W on Ga's site with added F near the interface of amorphous Al2O3 on amorphous InGaZnO4, 0.5 Å into the amorphous InGaZnO4 from interface 1
functional: TASK
remark: one site in one model; one charge is only metastable; the glass itself may hold the carrier; includes a wider rearrangement of the stack; the same calculation in HSE06 missed its lab check
transition level above valence band of amorphous InGaZnO4 (+2/+1): 2.72 eV

V_O with added S near the a-SiO2/a-InGaZnO4 interface, 1.3 Å deep in a-InGaZnO4, measured from interface 1
functional: r2SCAN
remark: one site in one model; the glass itself may hold the carrier; includes a wider rearrangement of the stack; the same calculation in HSE06 missed its lab check
transition level above valence band of amorphous InGaZnO4 (+4/+2): 0.73 eV
transition level above valence band of amorphous InGaZnO4 (+2/0): 0.90 eV

hydrogen interstitial near the heterointerface of an amorphous HfO2 film on amorphous InGaZnO4, on the a-HfO2 side, 0.5 Å from interface 1, bonds: 1 O at charge +1, 1 In and 1 Zn at charge -1
functional: r2SCAN
remark: one site in one model; one charge is only metastable; the same calculation in HSE06 missed its lab check
transition level above valence band of amorphous InGaZnO4 (+1/-1): 2.90 eV